We ran r2SCAN on Sc4CPS2 in P2/m and found that its absorption of a small sphere in water (400 to 700 nm) is 12 μm²/μm³ and its absorption of a small sphere in water (700 to 1350 nm) is 11 μm²/μm³. When Er5CoSb2 in Pnma is calculated with r2SCAN+rVV10, the site moments without 4f moments (Co) is 0.48 μB.